First-principles data

When Yb4Os7Ge6 (Im-3m) is calculated with HSE, the average DOS within approximately ±0.4 eV of the Fermi level is 0.583 states/eV per atom. We ran r²SCAN on a germanium-for-silicon substitution (4-fold site) in rhombohedral IrNiSi4 (R-3m) (1 in every 16 substituted) and found that its average DOS within approximately ±0.4 eV of the Fermi level is 0.226 states/eV per atom.